DFT results

LAK on r²SCAN geometries predicts that a Zn atom (bonded to 4 O; 3.89 Å from the defect) at interstitial H (charge -1; as H on metal; nearest metals Zn at 1.6 Å, Zn at 1.8 Å, Ga at 3.1 Å, Ga at 3.2 Å and Zn at 3.3 Å) in amorphous Ga-Zn oxide (Ga:Zn = 1:1) (remark: such values missed their lab check; a learned potential made the glass; usually not the lowest form at this charge; the sign means little, as η is near 1) has a QCC C_Q for Zn-67 of -28.7 MHz. r²SCAN+rVV10 predicts that the band of the bend of OH bonded to Hf and Zr (one mode per cell) at the reacting site after the step Zr-O-H* + Hf(NMe2)4 → Zr-O-Hf(NMe2)3* + HNMe2 (earlier: ZrCl4 binds at O-H and loses Cl as HCl, then H2O replaces the grafted group's Cl with OH, releasing HCl (three times)) on α-cristobalite SiO2(101) with 4.9 single silanols per nm² (1.6 nm² cell) (remark: the product may have lower forms) has a participation of the named motion in the band of 71 %. r²SCAN gives iridium diffusing by the vacancy mechanism in Ni2Al3 in P-3m1, No. 164 (substitutional on the Ni site, paired with a Ni vacancy, chemical potentials limited by the elemental phases or spontaneous vacancy formation, competing compounds neglected) (remark: this method missed its lab check; diffusion in real samples may be far faster) an activation energy of diffusion with equilibrium vacancies, Ni-rich of 5.19 eV and an activation energy of diffusion with equilibrium vacancies, Al-rich of 3.59 eV. ωB97X-D3(BJ) predicts that the reactant adduct in the vapor-phase ligand-exchange step WH(CH3)5 + AlH3 → WH2(CH3)4 + AlH2(CH3) (multiplicity: singlet) has an Al-C bond distance (bond that forms during the reaction) of 2.85 angstrom and a Mayer bond order of the Al–C bond formed in the reaction of 0.09. rev-vdW-DF2 predicts that the band of the symmetric Sn-Cl stretch of Cl bonded to Sn (mixed with the motion of the slab's own bonds; 2 modes per cell) at the reacting site after the step SnCl4(g) → SnCl3* + Cl* (at two bonded surface atoms (bare Si and bare Si)) on Si(110) covered with hydrogen except at the reacting site (1.3 nm² supercell) (remark: the product may have lower forms) has a mean bond distance of the stretching bonds of 2.368 angstrom. optB88-vdW//rev-vdW-DF2 gives the reaction Rh(C2H4)2(acac)* → Rh(C2H4)(acac)* + C2H4* on Rh(111) precovered with 10.2 Si per nm² (1.57 nm² cell, acac: acetylacetonate) (remark: the same calculation in rev-vdW-DF2 missed its lab check on clean surfaces' barriers; no saddle was found on the path; further bonds break past the saddle) a barrier along the proposed path, relative to the gas-phase reactant of -3.23 eV. HSE06+D3(BJ) predicts that an O vacancy with added 2 F near the interface of amorphous Al2O3 on SnO(001) (d_int = 1.1 Å (in a-Al2O3, from interface #1)) (remark: one site in one model; not checked against measurements) has a binding energy (positive if bound) relative to 2 separate atoms of interstitial F 5.2 Å into the amorphous Al2O3 (Fermi level at the VBM of SnO) of 5.49 eV, a binding energy (positive if bound) relative to 2 separate atoms of interstitial F 5.2 Å into the amorphous Al2O3 (Fermi level at mid-gap of SnO) of 5.25 eV and a binding energy (positive if bound) relative to 2 separate atoms of interstitial F 5.2 Å into the amorphous Al2O3 (Fermi level at the CBM of SnO) of 5.00 eV. HSE06 predicts that the La_Zr–Si_Hf complex in ordered Hf0.5Zr0.5O2 in Pc, No. 7 (polar orthorhombic phase, Hf and Zr in alternate (001) planes, charge 0, spin 1/2, about C1 symmetry, nucleus: Zr with 7 O at 2.03 to 2.41 Å, 2.05 Å from the atom with the most spin) (remark: a lower, rearranged state exists; the isotropic part lacks core polarization) has an axial hyperfine parameter b of ⁹¹Zr (defined by A∥ = a + 2b) of -0.61 MHz. transition-state theory with Eckart tunneling on PBE0-D3(BJ)//ωB97X-D3(BJ) gives the gas-phase protolysis In(CH3)3 + H2O2 → In(CH3)2(OOH) + CH4 (remark: the same calculation in ωB97M-V missed its lab check on rates) a log₁₀[k∞(100 °C)/(cm³ molec⁻¹ s⁻¹)] of -17.3, a log₁₀[k∞(200 °C)/(cm³ molec⁻¹ s⁻¹)] of -16.7, a log₁₀[k∞(300 °C)/(cm³ molec⁻¹ s⁻¹)] of -16.2 and a log₁₀[k∞(400 °C)/(cm³ molec⁻¹ s⁻¹)] of -15.8. HSE06 predicts that H at an interstitial site in amorphous In-Sn-Zn oxide (In:Sn:Zn = 3:1:2 at. ratio) (site-averaged) (remark: a learned potential made the glass; not checked against measurements; the RPA puts such levels lower in energy) has an Ec − E(+1/-1) (q = -1: hydride only) of -1.23 eV. harmonic transition-state theory on r²SCAN+rVV10//rev-vdW-DF2 predicts that cleavage of SiH2I2* into SiHI2* + H* on a tetragonal MoSi2(112) slab terminated by Si and pre-covered by 9.7 CO per nm² (1.24 nm² surface supercell) (remark: the same calculation in rev-vdW-DF2 missed its lab check on clean surfaces' barriers; the layer has a lower arrangement that the search missed; the surface itself rearranges; counts from the reactant's rearranged layer; the top may be too high, as its layer is in a higher form than the reactant's; may include a further rebuilding of the surface) has a log10 of the reactive uptake coefficient at 300 °C, excluding site blocking by the layer of -32.1. HSE06 ΔSCF on r²SCAN+rVV10 geometries gives a surface Hf atom (bonded to 4 O and 2 F, and to Cl of the adsorbate; 1.0 Å below the adsorbate-free surface's top heavy atom) beside intact adsorbed BCl3 on fluorine-terminated m-HfO2(001) with a bridging F density of 7.6 nm⁻² (θ = 0.95 nm⁻²) (remark: its lab check passed, but had no case like this; one of several forms of this termination; the surface is metastable, as it has a lower form; partly dissociated, with a bond stretched by over 18%; its calibration, in a metal, may not carry over; less sure for a transition metal in a compound) a Hf 4f7/2 binding energy (referenced to the vacuum level of the adsorbate-free surface, calibrated to one measured line) of 23.14 eV. HISS + one-dimensional multiphonon theory with HSE06 coupling gives N on O's site in anatase TiO2 in I41/amd (net spin 1 μB at charge +2 and 0 μB at charge +1, in a metastable form at charge +2) (remark: one charge is never the lowest (negative U); other routes probably dominate; such values missed their lab check badly, and real capture can be far faster) a direct MPE electron capture cross section at 300 K (initial charge +2) of 1e-16 cm². rev-vdW-DF2 predicts that adsorbed CuI splitting into Cu* and I* on the Al-terminated θ-CuAl2 (001) facet precovered with 3.4 CH3CH(CH2)CH3 per nm² (1.46 nm² surface supercell) (remark: this method missed its lab check on clean surfaces' barriers; the surface itself rearranges; DFT didn't follow the whole path) has a transition-state energy relative to the adsorbed reactant of 0.24 eV, a reverse activation barrier from the separately adsorbed products of 0.61 eV, a transition-state energy relative to the gas-phase reactant of -3.01 eV and a coverage-induced shift of the transition-state energy from its clean-surface value, both relative to the gas phase of -0.14 eV. r²SCAN predicts that the O_i defect in ordered ZnSe0.25S0.75 in P-43m, No. 215 (ordered alloy) (remark: the spin is unsure; a lower state may be missing) has an unpaired electron count at charge +1 of 1, an unpaired electron count at charge 0 of 0.0, an unpaired electron count at charge -2 of 0.0 and a μ_O in the PAW sphere at defect charge state q = +1 of 0.16 μB. DD-r²SCAN predicts that interstitial H in theta-Al2O3 in C2/m (net spin 1 μB at charge 0 and 0 μB at charge -1) (remark: one charge is never the lowest (negative U); such values missed their lab check) has a PL band width W(0 K) for hole capture by the -1 state of 0.94 eV.